Calculated properties

According to HISS, a Cd₂Hg₂STe₃(010) slab (space group Cm, No. 8) (4.5-Å-thick slab) has a CBM depth below vacuum of 3.45 eV.
At the r2SCAN meta-GGA level, Sb incorporated on the vanadium sublattice (Sb_{V}) (site 3 of 3) in V₃SnO₈ (space group P1, No. 1) (on 1 of 9 sublattice sites) shows a total magnetic moment per cell of 9 μ_B and a largest on-site spin moment of 1.294 μ_B.
According to r2SCAN meta-GGA, a Tl₄InBr₅(100) slab (space group I4/m, No. 87) (15.5-Å-thick slab) has a γ_surf of 0.12 J m⁻².
According to GLLB-SC, an isolated sheet of PbFI (space group P4/nmm, No. 129) (2 ML) has a calculated VBM–CBM gap of 3.82 eV.
At the r2SCAN meta-GGA level, Br incorporated on the Se sublattice (Br_{Se}) (4-fold site) in W₄AlSe₈ (space group F-43m, No. 216) (on 1 of 16 sublattice sites) shows a unit-cell parameter a of 10.26 Å, an average distance from the dopant site to its 4 nearest neighbors of 2.817 Å and a ΔV/V (per-atom volumes) of 1.083 %.
At the HSE06 hybrid DFT level, Cd incorporated on the Mg sublattice (Cd_{Mg}) in MgNbGa₂ (space group P4/mmm, No. 123) (on 1 of 8 sublattice sites) shows a substitution energy E_sub of 0.57 eV.
At the r2SCAN+rVV10 level, a neutral Cu vacancy in Nb2Co3Cu (space group R-3m) (24-atom cell, from the pure elements) (remark: doubtful: it includes the strain energy of another functional's geometry) shows an energy of formation of -0.34 eV.
At the DFT (PBEsol) level, a BaCu₂Si(100) slab (space group Pmmn, No. 59) (4.2-Å-thick slab) shows a vacuum work function of 3.13 eV.
According to r2SCAN meta-GGA, K2Ir2TeSe3 (space group Cm) (remark: doubtful) has a harmonic average of the effective mass of holes over crystal directions of 0.911 m_e.
According to DFT (PBEsol), Ca₂SnTe₃ (space group Immm, No. 71) has a GH of 24.24 GPa, a Young's modulus (Voigt–Reuss–Hill average) of 61.08 GPa, a Poisson's ratio from the Hill-averaged bulk and shear moduli of 0.260, a polycrystalline longitudinal sound velocity of 3.821 km s⁻¹ and an isotropic aggregate VS of 2.176 km s⁻¹.
According to PET-MAD-S 1.6 (machine-learned potential), Hf₂Zr₃BN₄ (space group C2/m, No. 12) has a formation energy from the elements of -1.75 eV/atom.
According to r2SCAN meta-GGA, an YCu₄P₂(001) slab (space group P4₂/mnm, No. 136) (7.5-Å-thick slab) has a γ_surf of 1.28 J m⁻².
According to DFT (PBEsol), Ir₄Ru₅ (space group I4/mmm, No. 139) has a formation energy from the elements of -0.01 eV/atom.
According to PET-OMat-S (machine-learned potential), a Pt₄Cu₃Al(100) slab (space group C2/m, No. 12) (3.9-Å-thick slab) has a γ_surf of 1.73 J m⁻².
According to DFT (PBEsol), β-TiCu₄ has a calculated VBM–CBM gap of 0.00 eV.
According to DFT-LDA, a CuH(11-20) slab (space group P6₃mc, No. 186) (4.2-Å-thick slab) (remark: doubtful: it includes the strain energy of another functional's geometry) has a γ_surf of 0.85 J m⁻².
At the r2SCAN meta-GGA level, La₂Cu₅Au (space group Amm2, No. 38) shows a density of states within about 0.4 eV of the Fermi energy of 0.535 states/eV per atom, a GH of 22.86 GPa, a Young's modulus (Voigt–Reuss–Hill average) of 62.50 GPa, an alloy formation enthalpy from the P63/mmc parent compounds LaAu₃ and LaCu₃ of -9.217 meV atom⁻¹, a Poisson's ratio from the Hill-averaged bulk and shear moduli of 0.367 and a polycrystalline longitudinal sound velocity of 3.594 km s⁻¹.
According to DFT (PBEsol), a neutral Au-on-Ca antisite defect (Au_{Ca}) in Ca₂Pd₃AuGa₄ (space group P-4m2, No. 115) (30-site supercell) has a density of states within about 0.4 eV of the Fermi energy of 0.466 states/eV per atom.
At the r2SCAN meta-GGA level, Te incorporated on the Se sublattice (Te_{Se}) (site 1 of 2) in ordered CdS₀.₂₅Se₀.₇₅ (space group Pmn2₁, No. 31) (on 1 of 12 sublattice sites) shows a calculated largest gap near EF of 1.204 eV and a calculated E_gap (HOMO-LUMO) of 1.204 eV.
At the DFT-LDA level, a PtTe₅(100) slab (space group P2/m, No. 10) (20.4-Å-thick slab) shows a density of states within about 0.2 eV of the Fermi energy of 0.475 states/eV per atom.
According to r2SCAN meta-GGA, Ni incorporated on the W sublattice (Ni_{W}) in D019 WIr₃ (on 1 of 6 sublattice sites) has a density of states within about 0.4 eV of the Fermi energy of 0.549 states/eV per atom, a DOS spin polarization near EF of -10.36 %, a total magnetic moment per cell of 1.925 μ_B and a largest on-site spin moment of 1.121 μ_B.
At the r2SCAN meta-GGA level, Se incorporated on the S sublattice (Se_{S}) (site 3 of 3) in Ag₂GaS₃ (space group Cc, No. 9) (on 1 of 24 sublattice sites) shows a unit-cell parameter a of 6.826 Å, a length of lattice vector b of 12.17 Å, a lattice constant c of 6.697 Å, an average distance from the dopant site to its 4 nearest neighbors of 2.550 Å and a ΔV/V (per-atom volumes) of 0.599 %.
At the HSE06 hybrid DFT level, the neutral H interstitial (Hᵢ) in Rh₂Cu₅ (space group P-1, No. 2) (28-atom supercell, Cu-rich conditions) (remark: doubtful: it includes the strain energy of another functional's geometry) shows an energy of formation of -0.14 eV.
According to HSE06 hybrid DFT, a SrTa₂O₆(010) slab (space group C2/m, No. 12) (3.9-Å-thick slab) has a calculated Eg^dir of 4.989 eV. Experiment gives bulk SrTa2O6 (orthorhombic, Pnma) a band gap of 4.4 eV.
At the r2SCAN+D3(BJ)-ATM level, a Cu₂Al(10-10) slab (space group P-3m1, No. 164) (7.1-Å-thick slab) (remark: doubtful: the cells may differ in a second way, such as a distortion that only some of them made, so their differences needn't come from the stated change) shows a vacuum work function of 4.44 eV.
According to PET-OMat-S+D3(BJ) (machine-learned potential), InGaSSe (space group Cm, No. 8) has a frequency of the lowest Γ-point optical mode (negative values denote imaginary frequencies) of 75.94 1/cm.
At the r2SCAN meta-GGA level, La6SbTe3S2 (space group C2/m) shows a minimum atomic pair distance r_min of 2.984 Å.
At the HSEsol level, a EuRh₂Ge₂(100) slab (space group I4/mmm, No. 139) (4.1-Å-thick slab) shows a DOS spin polarization near EF of 3.65 % and a largest on-site spin moment of 6.948 μ_B.
According to BEEF-vdW, the (101) surface of Nb5Ga3 (space group I4/mcm) (4.5 Å film) has a density of states within about 0.2 eV of the Fermi energy of 0.836 states/eV per atom.
At the HSE06 hybrid DFT level, Sc₄PAsSb₂ (space group P2/m, No. 10) shows a density of states within about 0.4 eV of the Fermi energy of 0.138 states/eV per atom.
At the HISS level, a (001)-oriented film of FeAs (thickness ≈ 9 Å, P substituted for the outermost As) shows a net spin moment of 1.13 μ_B/atom.
According to r2SCAN meta-GGA, Pt incorporated on the Au sublattice (Pt_{Au}) in Ti₂VAu (space group P4/mmm, No. 123) (on 1 of 8 sublattice sites) has a substitution energy E_sub of -1.16 eV.